* LaPdF6 (P-1): HSE06 calculated energy gap 3.3 eV
* Mg-Rh-Zn compound Mg12RhZn6 (R-3, No. 148): r²SCAN minimum Rh–Zn interatomic distance 2.68 Å, minimum Mg–Zn interatomic distance 2.78 Å
* Pd3Sn2Se2 (palladium tin selenide) (R-3m, No. 166): r²SCAN intensity reflection coefficient at 450 nm 48 %, intensity reflection coefficient at 550 nm 51 %, intensity reflection coefficient at 633 nm 55 %, intensity reflection coefficient at 650 nm 54 %
* Pt7InP2 (platinum indium phosphide) (I4/mmm, No. 139): r²SCAN interband imaginary permittivity ε″ at 0.5 eV 27, interband imaginary permittivity ε″ at 0.75 eV 27, interband imaginary permittivity ε″ at 1 eV 41, interband imaginary permittivity ε″ at 1.25 eV 44, interband imaginary permittivity ε″ at 1.5 eV 33, interband imaginary permittivity ε″ at 2 eV 20
* Pd3Au2Sn2 (R-3m): r²SCAN plasma frequency 6.40 eV, v_F,rms 8.44 ×10⁵ m/s, ρ_0 × λ 10.5 ×10⁻¹⁶ Ω m², ħω_p,min 5.20 eV, maximum Drude plasma frequency 6.92 eV, ρ × λ (best axis) 9.34 ×10⁻¹⁶ Ω m²
* Ca2HfRh4As3 (P-4m2): r²SCAN unscreened Drude plasma energy 2.80 eV, unscreened plasma energy (minimum over polarisation directions) 2.61 eV, lowest plasmon energy 16.72 eV, total solar absorptance of an opaque surface 51 %, luminous transmittance of a 10 nm thick film 32 %, width of the hyperbolic region 0.00 eV
* La7GeN5 (Cmcm): r²SCAN plasma frequency 2.48 eV, v_F,rms 3.96 ×10⁵ m/s, ρ_0 × λ 34.0 ×10⁻¹⁶ Ω m², ħω_p,min 1.23 eV, maximum Drude plasma frequency 3.14 eV, ρ × λ (best axis) 21.7 ×10⁻¹⁶ Ω m²
* CsSrInBr6 (cesium strontium indium bromide) (P312, No. 149): r²SCAN+rVV10 hole eff. mass (ab plane) 21 m_0, hole eff. mass (c direction) 16 m_0
* K3Er2YSe6 (potassium erbium yttrium selenide) (C2/m, No. 12): HSE06 (remark: 4f levels left out) calculated energy gap 2.8 eV
* Ca-Ir-In compound CaIrIn2 (Pnma, No. 62): r²SCAN single-crystal elastic constant C44 43.7 GPa, single-crystal elastic constant C55 34.1 GPa, single-crystal elastic constant C66 55.5 GPa
* AuRuTe4 (gold ruthenium telluride) (P2/m, No. 10): r²SCAN+rVV10 minimum Ru–Te interatomic distance 2.65 Å, minimum Au–Te interatomic distance 2.70 Å
* FrK2Ag3As2 (francium potassium silver arsenide) (R-3m, No. 166): r²SCAN+rVV10 hole eff. mass (ab plane) 0.48 m_0, hole eff. mass (c direction) 1.1 m_0
* Ce2ScI6 (cerium scandium iodide) (C2/m, No. 12): r²SCAN+rVV10 in-plane effective mass of holes 4.0 m_0, m_dh* 5.5 m_0, N_v at 300 K 3.2e+20 cm^-3, VB1–VB2 splitting in the spin channel of the VBM 0.20 eV, magnitude of the VBM offset between spin channels 2.84 eV
* Zr6Ti12O (zirconium titanium oxide) (R-3m, No. 166): r²SCAN minimum Ti–O interatomic distance 2.09 Å, minimum Ti–Ti interatomic distance 2.84 Å, minimum Zr–Ti interatomic distance 2.97 Å
* TcRb2OCl5 (I4mm, No. 107): r²SCAN+SOC valence-band spin-splitting energy 0.00 meV, conduction-electron spin splitting 0.00 meV
* CePuAl4 (F-43m): r²SCAN intensity reflection coefficient at 450 nm 56 %, intensity reflection coefficient at 550 nm 54 %, intensity reflection coefficient at 633 nm 56 %, intensity reflection coefficient at 650 nm 56 %
* Cs2NpF6 (cesium neptunium fluoride) (P-3m1, No. 164): r²SCAN magnetic moment 0.0 μ_B/atom
* Cs3LaU2Se9 (cesium lanthanum uranium selenide) (P-3m1, No. 164): r²SCAN+rVV10 minimum U–Se interatomic distance 2.62 Å, minimum La–Se interatomic distance 2.93 Å, minimum Cs–Se interatomic distance 3.85 Å
* CaLaNi4Ge2 (calcium lanthanum nickel germanide) (P-6m2, No. 187): r²SCAN unscreened Drude plasma energy 5.12 eV, unscreened plasma energy (minimum over polarisation directions) 2.02 eV, lowest plasmon energy 13.22 eV, −ε_1/ε_2 at 633 nm 0.15, total solar absorptance of an opaque surface 42 %, luminous transmittance of a 10 nm thick film 38 %
* Ni-Rh-Pt compound NiRh2Pt (I4/mmm, No. 139): r²SCAN magnetization 0.50 T, spin polarization P at the Fermi energy -11 %
* Cd2Na3SbS6 (C2/m, No. 12): r²SCAN EFG V_zz (Cd) 1.71 ×10²¹ V/m², EFG asymmetry parameter η at the Cd site 0.39, EFG V_zz (Sb) -1.70 ×10²¹ V/m², EFG asymmetry parameter η at the Sb site 0.61, abs(C_Q) for Sb 22.3 MHz, highest nuclear quadrupole resonance frequency of antimony 6.30 MHz
* C5H5BF3NO (P-1): r²SCAN+rVV10 enthalpy of formation -0.9 eV/atom
* NaTi2Cl7 (sodium titanium chloride) (P2_1/m, No. 11): r²SCAN+U+rVV10 mean atomic volume 25 A^3/atom
* Pt6B (Fddd): r²SCAN average atomic basin volume of platinum from Bader analysis 16.0 Å^3, average atomic basin volume of boron from Bader analysis 4.8 Å^3